Simulation summary

DFT-r2SCAN predicts that C_La in hexagonal La2O3 (#164) (charge +1, at a 4-fold site of O, 4-fold site of O and a 4-fold site of O, C1 symmetry, local vibrational mode: the 2nd highest of 6) (remark: its lab check passed, but had no case like this; the structure may be metastable in r2SCAN) has a harmonic vibrational frequency of 1325 1/cm, a vibrational frequency in the harmonic approximation with the defect's C labelled as ¹³C rather than ¹²C of 1286 1/cm and a harmonic LVM frequency with one ¹⁶O located 1.31 Å from the defect C replaced by ¹⁸O of 1315 1/cm. rev-vdW-DF2 predicts that the band of the umbrella of CH3 bonded to Si (the lower in wavenumber of 2 such; one mode per cell) at the reacting site after the step O-H* + HfCl4 → O-HfCl3* + HCl on α-cristobalite SiO2(101) with 2.4 OSiMe3 and 2.4 OH per nm² (1.6 nm² cell) (remark: such values missed their lab check in r2SCAN+rVV10; one of several forms of this termination; the product may have lower forms) has a harmonic frequency of 1196 1/cm. PBEsol at r2SCAN's lattice gives the Cu_Ga–B_Ga complex in zinc-blende GaAs (#216) (charge -2, Cs symmetry, local vibrational mode: the 3rd highest of 3) a harmonic wavenumber for a supercell of 64 lattice sites with single-k-point sampling of 465 1/cm. rev-vdW-DF2 gives the band of the Al-F stretch of F bonded to Al and Mo (mixed with the Mo-F stretch of F bonded to Mo; the higher in wavenumber of 2 such; one mode per cell) at the reacting site after the step MoF6 → MoF5* + F* on clean Al(111) surface (1.1 nm² cell) (remark: such values missed their lab check in r2SCAN+rVV10; the product may have lower forms) a harmonic frequency of 569 1/cm. DFT-PBEsol gives the band of the Hf-O stretch of O bonded to two Al and Hf (mixed with the Al-O stretch of O bonded to two Al and Hf; one mode per cell) at the reacting site before the step O-HfCl3* + H2O → O-HfCl2(OH)* + HCl (earlier: HfCl4 binds at O-H and loses Cl as HCl) on hydroxyl-covered (0001) face of alpha-Al2O3 with 15.3 bridged OH groups/nm² (1.4 nm² cell) (remark: such values missed their lab check in r2SCAN+rVV10) a harmonic frequency of 738 1/cm. r2SCAN+rVV10 gives the band of the antisymmetric stretch of H bonded to B and Ge (one mode per cell) at the reacting site after the step B2H6(g) → BH3* + BH3(g) (at two bonded surface atoms (bare Ge and bare Ge)) on otherwise H-covered Si(110) (1.3 nm² cell) (remark: the product may have lower forms) a harmonic frequency of 1389 1/cm and a harmonic wavenumber after deuteration (H → D) of 986 1/cm. DFT-PBEsol gives the band of the symmetric C-H stretch of CH3 bonded to Si (3 modes per cell) at the reacting site after the step SiMe3(NMe2) → SiMe3* + NMe2* on Mo(110), with half a layer of O in threefold hollows (2×1) (1.1 nm² cell) (remark: such values missed their lab check in r2SCAN+rVV10; the product may have lower forms) an intensity-weighted band center in the harmonic approximation of 2945 1/cm. r2SCAN+rVV10 gives the band of the rock of CH3 bonded to three Ru (4 modes per cell) at the reacting site before the step AlMe2* → AlMe* + Me* (earlier: AlMe3 monomer dissociates at its bond to Me) on clean Ru(0001) surface (1.0 nm² cell) (remark: such values missed their lab check in r2SCAN+rVV10; one Me had left the Al atom beforehand, which the equation doesn't show; other bonds also changed, which the equation doesn't show) an intensity-weighted band center in the harmonic approximation of 449 1/cm and a harmonic wavenumber after deuteration (H → D) of 333 1/cm. DFT-r2SCAN predicts that Be on Ga's site next to interstitial Be in wurtzite GaN (P63mc) (charge +1, Cs symmetry, local vibrational mode: the 10th highest of 10, shared by the defect's Be and Be, in a phonon gap) (remark: its lab check passed, but had no case like this) has a harmonic vibrational frequency of 371 1/cm. r2SCAN+rVV10 predicts that the band of the Ge-H stretch of GeH bonded to three Ge (one mode per cell) at the reacting site before the step Ge-H* + Hf(NEtMe)4 → Ge-NEtMe* + HfH(NEtMe)3 on H-terminated Ge(100)-(2×1) (one H per dimer atom) (1.3 nm² cell) has a harmonic frequency of 2057 1/cm, an anharmonic wavenumber estimated from a Morse potential of 1976 1/cm and a harmonic wavenumber after deuteration (H → D) of 1464 1/cm. RPBE at r2SCAN's lattice predicts that the Na_Mg–B_Mg complex in B1 MgO (charge -1, Cs symmetry, local vibrational mode: the 2nd highest of 3) (remark: its lab check passed, but had no case like this) has a harmonic vibrational frequency of 742 1/cm. r2SCAN+rVV10 gives the band of the antisymmetric Si-C stretch of CH3 bonded to Si (mixed with the rock of CH3 bonded to Si; 2 modes per cell) at the reacting site after the step O-H* + SiMe3(NMe2) → O-SiMe3* + HNMe2 on OH-covered monoclinic HfO2(-111) (2.3 terminal OH nm⁻², 2.3 bridging OH nm⁻²) (1.3 nm² cell) (remark: such values missed their lab check in r2SCAN+rVV10; the product may have lower forms) an intensity-weighted band center in the harmonic approximation of 684 1/cm and a harmonic wavenumber after deuteration (H → D) of 563 1/cm. DFT-PBEsol predicts that the band of the bend of CH bonded to two C and Rh (the 5th highest in wavenumber of 6 such; 2 modes per cell) at the reacting site before the step C5H5* + H* → CpH (earlier: CpH dissociates at a bond to H) on bare Rh(111) (1.0 nm² cell) (remark: such values missed their lab check in r2SCAN+rVV10) has an intensity-weighted band center in the harmonic approximation of 869 1/cm. DFT-PBEsol gives the band of the C-H stretch of CH bonded to two C and Ru (the higher in wavenumber of 2 such; 7 modes per cell) at the reacting site after the step Ru(EtCp)2 → C14H17Ru* + H* (Ru(EtCp)2 dissociates at a C-H bond of an ethyl's CH3) on Ir(111), with a quarter layer of O in fcc hollows (2×2) (1.0 nm² cell) (remark: such values missed their lab check in r2SCAN+rVV10; the product may have lower forms) an intensity-weighted band center in the harmonic approximation of 3148 1/cm. r2SCAN+rVV10 predicts that a loss peak (mostly the O-H stretch of OH bonded to Ga) in the infrared difference spectrum (after less before, reacting groups only, field normal to the surface, 20 cm-1 line width) of the step O-Si(SiCl3)Cl2* + H2O → O-Si(SiCl3)Cl(OH)* + HCl (earlier: Si2Cl6 binds at O-H and loses Cl as HCl; SiCl3 = trichlorosilyl) on amorphous InGaZnO4 with 6.9 OH per nm² (1.2 nm² cell) (remark: such values missed their lab check in r2SCAN+rVV10; one small patch, and a learned potential made the glass; the product may have lower forms) has a harmonic frequency of 3799 1/cm. rev-vdW-DF2 predicts that the band of the bend of NH bonded to two Si (mixed with the antisymmetric Si-N stretch of NH bonded to two Si; one mode per cell) at the reacting site after the step N-H* + Hf(OMe)4 → N-Hf(OMe)3* + MeOH on NH2/NH-terminated β-Si3N4(0001) (6.0 NH2 nm⁻², 6.0 NH nm⁻²) (1.5 nm² cell) (remark: such values missed their lab check in r2SCAN+rVV10; the product may have lower forms) has a harmonic frequency of 1132 1/cm. DFT-r2SCAN gives O_i in cubic Y2O3 (#206) (charge +1, C1 symmetry, local vibrational mode: the only one, mainly a stretch of O-O) (remark: its lab check passed, but had no case like this) a harmonic vibrational frequency of 1056 1/cm, an ω_harm (¹⁶O→¹⁸O at defect O) of 1027 1/cm and a harmonic vibrational frequency with one ¹⁶O atom 1.35 Å from the defect's O replaced by ¹⁸O of 1027 1/cm. PBEsol at r2SCAN's lattice gives the V_Sb–Si_Sb complex in zinc-blende GaSb (#216) (charge 0, C1 symmetry, local vibrational mode: the 3rd highest of 3) a harmonic wavenumber for a supercell of 64 lattice sites with single-k-point sampling of 307 1/cm. RPBE at r2SCAN's lattice gives the C_Si–C_Si complex in 4H-SiC (4H polytype, charge +1, C1 symmetry, local vibrational mode: the highest of 5) (remark: may lie within the host's longitudinal optical band) a harmonic vibrational frequency of 999 1/cm. DFT-PBEsol gives the band of the rock of SH2 bonded to Zn (mixed with the wag of SH2 bonded to Zn; the lower in wavenumber of 2 such; 2 modes per cell) at the reacting site before the step S-H* + HfCl4 → S-HfCl3* + HCl on H2S-covered zinc-blende ZnS(110) (one molecule per topmost Zn, degree of dissociation into SH and H equal to 1/3) (1.2 nm² cell) an intensity-weighted band center in the harmonic approximation of 633 1/cm.